{"formula": "gas-phase dissociative ionization e⁻ + SiCpMe3 → SiCpMe2 + CH3⁺ + 2 e⁻", "xc": "B2GP-PLYP-D3(BJ)//ωB97X-D3(BJ)", "remark": "not checked against measurements", "0 K thermochemical threshold energy [eV]": 13.62}
{"formula": "amorphous SiO₂ surface with 4.1 OH groups per nm²", "case": "band of the Si-O stretch of OH bonded to Si (mixed with the bend of OH bonded to Si; motion of the slab's own bonds; the higher in wavenumber of 2 such; one mode per cell) at the reacting site after the step O-H* + SiH3(NiPr2) → O-SiH3* + HNiPr2, 1.5 nm² cell", "xc": "r²SCAN+rVV10", "remark": "not checked against measurements; one small patch, and a learned potential made the glass; the product may have lower forms", "out-of-plane IR intensity per cell [km/mol]": 0.6}
{"formula": "OH-terminated amorphous HfO₂ (6.7 OH nm⁻²)", "case": "HfI4 adsorbed on a full inhibitor layer of aniline (bound by aniline + OH* → C6H6N* + H2O; 4.2 per nm²), 1.19 nm² cell", "xc": "transition-state theory on optB88-vdW//r²SCAN+rVV10", "remark": "not checked against measurements; one patch of a glass that a learned potential made; with estimated vibrations", "decadic logarithm of the molecular desorption rate constant in s⁻¹ at 150 °C": 10.4, "decadic logarithm of the molecular desorption rate constant in s⁻¹ at 250 °C": 11.8, "decadic logarithm of the molecular desorption rate constant in s⁻¹ at 350 °C": 12.8}
{"formula": "an isolated pair of neutral C and Au atoms", "case": "lowest electronic state found, relative to the separate atoms", "xc": "scalar-relativistic MP2", "remark": "not checked against measurements", "pair interaction energy at an interatomic distance of 1.1 Å [eV]": 25.62, "pair interaction energy at an interatomic distance of 1.2 Å [eV]": 13.53, "pair interaction energy at an interatomic distance of 1.3 Å [eV]": 6.116, "pair interaction energy at an interatomic distance of 1.4 Å [eV]": 1.679, "pair interaction energy at an interatomic distance of 1.5 Å [eV]": -0.852, "pair interaction energy at an interatomic distance of 1.6 Å [eV]": -2.189}
{"formula": "gas-phase dissociation CH2=CMeCOOMe⁺ → CH3C(CH2)C(O)OCH2 + H⁺", "case": "parent molecule: methyl methacrylate", "xc": "ωB97M-V//ωB97X-D3(BJ)", "remark": "not checked against measurements; a structure keeps a stray imaginary mode", "dissociation energy at 0 K [eV]": 8.23}
{"formula": "gaseous AsOI", "case": "name: iodooxoarsenic", "xc": "binary-encounter-Bethe (BEB) theory on Hartree-Fock orbitals with an ωB97M-V threshold", "remark": "not checked against measurements", "total electron ionization (EI) cross-section maximum [Å²]": 9.61, "electron energy at the peak of the ionisation cross section [eV]": 64}
{"formula": "tetragonal (P42/nmc) Hf0.5Zr0.5O2 with Ce on 6.25% of the cation sites", "case": "clamped to the polar phase's (001) plane at -3% biaxial strain, in its own lowest orientation, one quasi-random Hf15Zr15Ce2O64 cell", "xc": "r²SCAN+rVV10", "ECN(Ce)": 7.5, "mean Ce bond length [Å]": 2.272, "ECN(Hf)": 6.4, "mean Hf bond length [Å]": 2.122, "ECN(Zr)": 6.7, "mean Zr bond length [Å]": 2.142}
{"formula": "bare (0001) β-Si₃N₄", "case": "N atom (bonded to 2 C, and to Si of the surface) of intact adsorbed pyridine, coverage 0.67 per nm²", "xc": "r²SCAN+rVV10", "remark": "the surface is metastable, as it has a lower form", "shortest N–C bond length [Å]": 1.44, "largest bonded N–C distance [Å]": 1.48, "N–Si bond length to the surface [Å]": 1.75, "Δz above the uppermost heavy atom of the adsorbate-free surface [Å]": 0.9}
{"formula": "hafnium zirconate", "sg": "Pc, No. 7", "case": "hafnium-site cobalt, net spin 5 μB at charge 0 and 4 μB at charge -1", "xc": "r2SCAN", "remark": "the same atoms are lower as another defect; the spin is unsure; such values missed their lab check", "relaxation energy in charge state 0, from the equilibrium geometry of charge state -1 [eV]": 0.63, "SHR in charge state 0, from the geometry of charge state -1": 13, "ħω_eff, charge state q = 0, along the 0/-1 configuration coordinate [meV]": 36, "relaxation energy in charge state -1, from the equilibrium geometry of charge state 0 [eV]": 0.70, "SHR in charge state -1, from the geometry of charge state 0": 14, "ħω_eff, charge state q = -1, along the 0/-1 configuration coordinate [meV]": 38}
{"formula": "gaseous Hf(OMe)2⁻", "case": "doublet, anion of: dimethoxohafnium", "xc": "ωB97X-D3(BJ)", "Hf partial atomic charge (Hirshfeld) [e]": -0.20, "Hirshfeld fragment charge of each methoxido ligand [e]": -0.40, "Hirshfeld spin on Hf": 1.00, "ρ_spin(Hirshfeld) per OMe ligand": 0}
{"formula": "Mo atom inserted into amorphous Ta₂O₅", "case": "charge +1, Fermi level at mid-gap, mean over cells' lowest sites", "xc": "r²SCAN+rVV10 on r²SCAN geometries", "remark": "not checked against measurements; a learned potential made the glass", "formation energy in the Mo-rich limit (bulk Mo reference) [eV]": 0.96, "solution energy relative to an isolated Mo atom [eV]": -5.03}
{"formula": "amorphous InGaZnO₄ quenched at 3 K/ps", "case": "O atom (of a hydroxyl; neighbours Ga at 2.00 Å (which has 5 O), In at 2.17 Å (6 O); H at 0.987 Å; 0.99 Å from the defect) at interstitial H (charge -1; as a hydroxyl; nearest metals Ga at 2.4 Å, In at 2.5 Å, In at 2.8 Å, In at 3.2 Å and Zn at 3.3 Å)", "xc": "HSE06 on r²SCAN geometries", "remark": "such values missed their lab check; a learned potential made the glass; it may ionize in a larger cell; metals trap two of the electrons, and in HSE06 such forms are almost never as stable as charge +1; includes a lasting rearrangement of the glass; the sign means little, as η is near 1", "oxygen-17 quadrupolar coupling C_Q [MHz]": 5.21, "quadrupolar asymmetry parameter ηQ": 0.93}
{"formula": "copper dialuminide", "sg": "I4/mcm, No. 140", "case": "aluminum-site silicon, rich limits set by the pure elements or spontaneous vacancies, ignoring other compounds", "xc": "RPBE on r²SCAN geometries", "remark": "not checked against measurements", "heat of solution of bulk silicon at the Cu-rich limit [eV]": 0.19, "heat of solution of bulk silicon at the Al-rich limit [eV]": 0.42}
{"formula": "nickel disilicide", "sg": "Fm3̄m, No. 225", "xc": "PBEsol on rescaled r²SCAN geometries", "remark": "not checked against measurements", "bulk ballistic conductance per unit area along [110] at 300 K [×10¹⁵ S/m²]": 0.584}
{"formula": "AlN(10-10), with one NH2 on each top Al and one H on each top N, after replacing 4.3 NH2 per nm² by Cl", "case": "removal of one surface atom as AlCl3(g), 0.93 nm² cell", "xc": "r²SCAN+rVV10", "remark": "not checked against measurements; an upper bound", "energy required for removal at the least strongly held site found, any ligands being taken from the surface [eV]": 8.26}
{"formula": "reaction MoH2(EtCp)2(g) + 14 H2O2(g) → Mo(s) + 14 CO2(g) + 24 H2(g)", "xc": "ωB97M(2) with measured sublimation enthalpies", "remark": "the same calculation in ωB97M-V missed its lab check", "ΔH_rxn(298 K) [eV]": -38.86}
{"formula": "free-standing (1̄01) slab of monoclinic (P21/c) ZrO₂ with 6 cation layers", "case": "bare", "xc": "r²SCAN+rVV10", "remark": "not checked against measurements; the k-mesh can miss a band edge", "mean ionization potential (IP) of the top and bottom surfaces [eV]": 6.75, "χ (mean of both faces) [eV]": 2.36, "computed E_gap (counting any surface states) [eV]": 4.4}
{"formula": "gas-phase dissociative electron attachment e⁻ + BHMe2 → BMe2⁻ + H", "xc": "ωB97M-V//ωB97X-D3(BJ)", "remark": "not checked against measurements", "0 K thermochemical threshold energy [eV]": 4.40}
{"formula": "Mn-for-Si substitution at the (110) twin boundary of MnP-structure NiSi", "case": "2.94 solute atoms per nm²", "xc": "r2SCAN", "shortest Mn-Si contact [Å]": 2.46, "shortest Mn-Ni contact [Å]": 2.47, "Q_Bader of solute Mn [e]": 0.73, "GB expansion along the plane normal, referenced to the clean GB [Å]": 0.00, "μ(Mn solute) [μB]": 3.71}
{"formula": "Si(100)-(2×1) with the dangling bond of every dimer atom saturated by one H", "case": "C atom (in C5H13O2Si; bonded to 2 H and 2 C) of the adsorbed product of the step Si-H* + Si(nPr)(OMe)3 → Si-Si(nPr)(OMe)2* + MeOH, coverage 0.85 per nm²", "xc": "r²SCAN+rVV10", "remark": "the product may have lower forms", "shortest C–H bond length [Å]": 1.09, "largest bonded C–H distance [Å]": 1.10, "minimum C–C bond length [Å]": 1.52, "maximum bond distance r_max(C–C) [Å]": 1.53, "Δz above the uppermost heavy atom of the adsorbate-free surface [Å]": 3.2}
{"formula": "the first transition state in the aqueous cleavage of the Si-N bond of Si(OH)3-NH2 (a cluster model of silicon nitride) by F⁻", "case": "1 further explicit water, etchant at 1 mol/L, associative path; at this point: Si-F forms", "xc": "ωB97M-V/SMD//B3LYP-D4", "bond order (Wiberg) of the Si–N linkage to the departing fragment": 0.81, "IAO atomic charge at the Si centre [e]": 1.87, "partial charge on the leaving nitrogen from intrinsic atomic orbital analysis [e]": -1.06, "Wiberg bond order of the Si–F bond being formed": 0.18}
{"formula": "gaseous tantalum pentaiodide (TaI5)", "case": "I atom (bonded to Ta; I-Ta 2.71 Å; one of 2 alike), isolated molecule", "xc": "r²SCAN ΔSCF on r²SCAN+rVV10 geometries", "remark": "its lab check passed, but lacked some of these elements", "I 3d5/2 binding energy (referenced to the vacuum level, calibrated to one measured line) [eV]": 625.67, "EB(I 3d5/2) − EB(I 3d5/2, I bonded to H in HI gas) [eV]": -1.89, "initial-state component of the I 3d5/2 binding energy shift with respect to I bound to H in gaseous HI [eV]": -0.21, "final-state component ΔE_final of the I 3d5/2 shift from I bonded to H in HI gas [eV]": -1.68}
{"formula": "pristine RuAl(110)", "case": "surface Al atom (bonded to 6 Ru and 2 Al, and to F of the adsorbate; 0.1 Å above the adsorbate-free surface's top heavy atom; one of 2 alike) beside reacted XeF2 (split into Xe (on Ru), F (on Al) and F (on Al and Ru)), coverage 1.00 per nm²", "xc": "PBEsol ΔSCF on r²SCAN+rVV10 geometries", "remark": "its lab check passed, but had no case like this; other products may be lower", "Al 2p3/2 relative binding energy (substrate line set to zero) [eV]": 0.62}
{"formula": "aqueous-phase reaction of HCl with SiH₂(SiH₃)-SiH₃ (Si cluster model) that breaks the Si-Si bond", "case": "3 further explicit waters, etchant at 1 mol/L, its parts already together, direct path with no adduct", "xc": "ωB97M-V/C-PCM//B3LYP-D4", "remark": "this method missed its lab check", "Gibbs free energy of association of the separated reactants into the reactant complex at 25 °C [kJ mol⁻¹]": 35.7, "Gibbs energy of the transition state relative to the separated reactants (Si-Cl forms, Si-Si breaks and H transfer, 25 °C) [kJ/mol]": 131.1, "product-complex free energy at 25 °C, referenced to the free reactants [kJ mol⁻¹]": -35.6}